compound	space group	case	theory	atomic magnetic moment of ruthenium [μB]
W	#229	Ru impurity on the (110) surface, surface: vicinal (5 4 -1), unreconstructed, step direction: [1-11], terrace width: 11.6 Å, line density: 1 Ru per 8.2 Å of step, site: step edge, substituting W	DFT-PBEsol	0.0
Rh	#225	Ru impurity on the (111) surface, unreconstructed vicinal (332), close-packed B-type steps (triangular microfacet), terrace width 12.3 Å, one Ru per 8.0 Å of step length, Ru adatom at an hcp terrace site	DFT-PBEsol	0.0